Calculated properties

1. diffusion of the W self-interstitial along the coincidence interface of tetragonal WSi2(110) with N-terminated TiN(111), coincidence-site match of 4:9 surface cells, θ = 0.2°, TiN strain 1.2%, 0.4%: RPBE (remark: the same calculation in r2SCAN missed its lab check; an idealized interface) ΔE$_{seg}$ (reference: same defect in bulk WSi$_2$, negative = segregation favored) -8.03 eV
2. diffusion of the W self-interstitial along the (211) twin boundary in C11b WSi2: r²SCAN (remark: not checked against measurements; the defect's lowest form includes an antisite, and might come apart) ΔE$_{seg}$ (reference: same defect in bulk WSi$_2$, negative = segregation favored) -5.94 eV